| Crystal | Symmetry | Case | Functional | Calculated band gap [eV] | lab value |
|---|---|---|---|---|---|
| MgAl5 | C2/m, No. 12 | - | PBE+D3 | 0.00 | - |
| Hf2TaNb2C5 | C2/m | - | r²SCAN+rVV10 | 0.00 | - |
| ZrO2(100) surface | P42/nmc, No. 137 | film thickness 9.0 Å | PBE0@PBE | 5.62 | bulk ZrO2 (tetragonal, P42/nmc): band gap 5.8 eV |
| MoAlSi | P3212, No. 153 | - | LAK | 0.00 | - |
| ordered Sn0.5Si0.5O2 | C2, No. 5 | - | PBE+D3(BJ) | 2.56 | - |
| Ga5As3Sb2 | Cm | (010) surface, 8.4 Å film | SCAN | 0.97 | GaAs0.6Sb0.4 (alloy, F-43m): band gap 0.95 eV (298 K, E0 transition; flash-evaporated films and bulk samples, optical measurement) |
| AlBN2(11-20) surface | P3m1, No. 156 | film thickness 4.3 Å | HSE06@PBE | 3.16 | - |
| MoWO5 | Pm, No. 6 | - | HSE03 | 0.00 | - |
| gamma-Ca3P2O8 | - | - | PBEsol | 5.58 | - |
| hcp Pd | - | - | revPBE | 0.00 | Pd (Fm-3m): band gap 0 eV (a metal, no gap) |
| Na8Tl2Cl3F5Br2 | Pm | - | PBEsol | 1.49 | - |
| Al2NP(11-20) surface | P3m1, No. 156 | film thickness 6.9 Å | PBEsol+D3 | 1.48 | - |